{"compound": "gaseous NbF2⁻", "system": "triplet, anion of: niobium difluoride", "method": "ωB97M-V//ωB97X-D3(BJ)", "remark": "the singlet is spin-contaminated, so the true gap is probably about twice this", "singlet energy relative to the triplet (without ZPE) [eV]": 0.38}
{"compound": "gaseous MoOS", "system": "name: oxosulfidomolybdenum", "method": "B2GP-PLYP-D3(BJ)//ωB97X-D3(BJ)", "remark": "the singlet is spin-contaminated, so the true gap is probably about twice this", "singlet energy relative to the triplet (without ZPE) [eV]": 0.24}
{"compound": "gaseous Ti(NH2)⁻", "system": "triplet, anion of: amidotitanium", "method": "ωB97M-V//ωB97X-D3(BJ)", "remark": "the singlet is spin-contaminated, so the true gap is probably about twice this", "singlet energy relative to the triplet (without ZPE) [eV]": 0.40}
{"compound": "gaseous Cu(acac)2⁺", "system": "triplet, cation of: bis(acetylacetonato)copper", "method": "PBE0-D3(BJ)//ωB97X-D3(BJ)", "remark": "the singlet is spin-contaminated, so the true gap is probably about twice this; a ground state's spin is unsure", "singlet energy relative to the triplet (without ZPE) [eV]": 0.03}
{"compound": "gaseous MoBr(CO)2⁻", "system": "triplet, anion of: bromodicarbonylmolybdenum", "method": "ωB97M-V//ωB97X-D3(BJ)", "remark": "the singlet is spin-contaminated, so the true gap may differ much", "singlet energy relative to the triplet (without ZPE) [eV]": 0.18}
{"compound": "gaseous Ru(PMe3)", "system": "name: (trimethylphosphine)ruthenium", "method": "r2SCAN-D4//ωB97X-D3(BJ)", "remark": "the singlet is spin-contaminated, so the true gap is probably about twice this", "singlet energy relative to the triplet (without ZPE) [eV]": 0.11}
{"compound": "gaseous TiCl2(NMe2)⁻", "system": "triplet, anion of: dichloro(dimethylamido)titanium", "method": "r2SCAN-D4//ωB97X-D3(BJ)", "remark": "the singlet is spin-contaminated, so the true gap may differ much", "singlet energy relative to the triplet (without ZPE) [eV]": 0.16}
{"compound": "gaseous TeI⁺", "system": "triplet, cation of: tellurium monoiodide", "method": "ωB97M-V//ωB97X-D3(BJ)", "remark": "the singlet is spin-contaminated, so the true gap is probably about twice this", "singlet energy relative to the triplet (without ZPE) [eV]": 0.25}
{"compound": "gaseous MoCl4Br⁻", "system": "triplet, anion of: bromotetrachloromolybdenum", "method": "r2SCAN-D4//ωB97X-D3(BJ)", "remark": "the singlet is spin-contaminated, so the true gap is probably about twice this", "singlet energy relative to the triplet (without ZPE) [eV]": 0.38}
{"compound": "gaseous BMe(PH3)", "system": "name: methyl(phosphine)boron", "method": "r2SCAN-D4//ωB97X-D3(BJ)", "remark": "a ground state's spin is unsure", "singlet energy relative to the triplet (without ZPE) [eV]": 0.38}
{"compound": "gaseous Mo(NtBu)Me2", "system": "name: (tert-butylimido)dimethylmolybdenum", "method": "ωB97M-V//ωB97X-D3(BJ)", "remark": "the singlet is spin-contaminated, so the true gap may differ much", "singlet energy relative to the triplet (without ZPE) [eV]": 0.26}
{"compound": "gaseous IrMeCl⁺", "system": "triplet, cation of: chloro(methyl)iridium", "method": "r2SCAN-D4//ωB97X-D3(BJ)", "remark": "the singlet is spin-contaminated, so the true gap is probably about twice this", "singlet energy relative to the triplet (without ZPE) [eV]": 0.30}
{"compound": "gaseous SeI⁺", "system": "triplet, cation of: selenium monoiodide", "method": "B2GP-PLYP-D3(BJ)//ωB97X-D3(BJ)", "remark": "the singlet is spin-contaminated, so the true gap is probably about twice this", "singlet energy relative to the triplet (without ZPE) [eV]": 0.28}
{"compound": "gaseous MnO2Cl", "system": "name: chlorodioxomanganese", "method": "r2SCAN-D4//ωB97X-D3(BJ)", "remark": "the singlet is spin-contaminated, so the true gap is probably about twice this; a ground state's spin is unsure", "singlet energy relative to the triplet (without ZPE) [eV]": 0.21}
{"compound": "gaseous W(NH2)3⁺", "system": "triplet, cation of: triamidotungsten", "method": "PBE0-D3(BJ)//ωB97X-D3(BJ)", "remark": "a ground state's spin is unsure", "singlet energy relative to the triplet (without ZPE) [eV]": 0.27}
{"compound": "gaseous MoCpCl2⁻", "system": "triplet, anion of: dichloro(cyclopentadienyl)molybdenum", "method": "B2GP-PLYP-D3(BJ)//ωB97X-D3(BJ)", "remark": "the singlet is spin-contaminated, so the true gap may differ much", "singlet energy relative to the triplet (without ZPE) [eV]": 0.33}
{"compound": "gaseous RuOCl3⁺", "system": "triplet, cation of: trichlorooxoruthenium", "method": "ωB97M-V//ωB97X-D3(BJ)", "remark": "the singlet is spin-contaminated, so the true gap is probably about twice this", "singlet energy relative to the triplet (without ZPE) [eV]": 0.21}
{"compound": "gaseous SeF⁺", "system": "triplet, cation of: selenium monofluoride", "method": "ωB97M-V//ωB97X-D3(BJ)", "remark": "the singlet is spin-contaminated, so the true gap is probably about twice this", "singlet energy relative to the triplet (without ZPE) [eV]": 0.38}
{"compound": "gaseous Mo(EtCp)⁺", "system": "triplet, rearranged, cation of: (ethylcyclopentadienyl)molybdenum", "method": "PBE0-D3(BJ)//ωB97X-D3(BJ)", "remark": "the singlet is spin-contaminated, so the true gap is probably about twice this", "singlet energy relative to the triplet (without ZPE) [eV]": 0.33}
{"compound": "gaseous WBr4", "system": "name: tungsten tetrabromide", "method": "r2SCAN-D4//ωB97X-D3(BJ)", "remark": "the singlet is spin-contaminated, so the true gap is probably about twice this", "singlet energy relative to the triplet (without ZPE) [eV]": 0.37}
{"compound": "gaseous RhF", "system": "name: rhodium monofluoride", "method": "B2GP-PLYP-D3(BJ)//ωB97X-D3(BJ)", "remark": "the singlet is spin-contaminated, so the true gap may differ much", "singlet energy relative to the triplet (without ZPE) [eV]": 0.22}
{"compound": "gaseous PdCp⁺", "system": "triplet, cation of: (cyclopentadienyl)palladium", "method": "B2GP-PLYP-D3(BJ)//ωB97X-D3(BJ)", "remark": "the singlet is spin-contaminated, so the true gap is probably about twice this", "singlet energy relative to the triplet (without ZPE) [eV]": 0.18}
{"compound": "gaseous NiI(NH2)", "system": "name: amidoiodonickel", "method": "r2SCAN-D4//ωB97X-D3(BJ)", "remark": "the singlet is spin-contaminated, so the true gap is probably about twice this", "singlet energy relative to the triplet (without ZPE) [eV]": 0.46}
{"compound": "gaseous IrF3(OH)⁻", "system": "triplet, anion of: trifluoro(hydroxo)iridium", "method": "r2SCAN-D4//ωB97X-D3(BJ)", "remark": "the singlet is spin-contaminated, so the true gap is probably about twice this", "singlet energy relative to the triplet (without ZPE) [eV]": 0.31}
{"compound": "gaseous TiCp2Cl⁻", "system": "triplet, anion of: chlorobis(cyclopentadienyl)titanium", "method": "PBE0-D3(BJ)//ωB97X-D3(BJ)", "remark": "the singlet is spin-contaminated, so the true gap may differ much", "singlet energy relative to the triplet (without ZPE) [eV]": 0.22}
{"compound": "gaseous ZrCpMe", "system": "name: (cyclopentadienyl)(methyl)zirconium", "method": "B2GP-PLYP-D3(BJ)//ωB97X-D3(BJ)", "remark": "the singlet is spin-contaminated, so the true gap is probably about twice this", "singlet energy relative to the triplet (without ZPE) [eV]": 0.13}
{"compound": "gaseous C5Me5⁺", "system": "triplet, cation of: pentamethylcyclopentadienyl radical", "method": "r2SCAN-D4//ωB97X-D3(BJ)", "remark": "the singlet is spin-contaminated, so the true gap is probably about twice this", "singlet energy relative to the triplet (without ZPE) [eV]": 0.17}
{"compound": "gaseous RuF(CO)⁺", "system": "triplet, cation of: carbonylfluororuthenium", "method": "r2SCAN-D4//ωB97X-D3(BJ)", "remark": "the singlet is spin-contaminated, so the true gap is probably about twice this; a ground state's spin is unsure", "singlet energy relative to the triplet (without ZPE) [eV]": 0.30}
{"compound": "gaseous PtI3⁺", "system": "triplet, rearranged, cation of: platinum triiodide", "method": "r2SCAN-D4//ωB97X-D3(BJ)", "remark": "the singlet is spin-contaminated, so the true gap is probably about twice this; a ground state's spin is unsure", "singlet energy relative to the triplet (without ZPE) [eV]": 0.04}
{"compound": "gaseous Sn(NH2)⁻", "system": "triplet, anion of: amidotin", "method": "B2GP-PLYP-D3(BJ)//ωB97X-D3(BJ)", "remark": "the singlet is spin-contaminated, so the true gap is probably about twice this", "singlet energy relative to the triplet (without ZPE) [eV]": 0.18}
{"compound": "gaseous BiS⁻", "system": "triplet, anion of: bismuth monosulfide", "method": "r2SCAN-D4//ωB97X-D3(BJ)", "remark": "the singlet is spin-contaminated, so the true gap is probably about twice this", "singlet energy relative to the triplet (without ZPE) [eV]": 0.21}
{"compound": "gaseous CuF(OH)⁺", "system": "triplet, cation of: fluoro(hydroxo)copper", "method": "ωB97M-V//ωB97X-D3(BJ)", "remark": "the singlet is spin-contaminated, so the true gap is probably about twice this; a ground state's spin is unsure", "singlet energy relative to the triplet (without ZPE) [eV]": 0.04}